First-principles data

crystal  space group  functional  formation energy per atom [eV per atom]
PtCa4O6  #167  r2SCAN meta-GGA  -2.58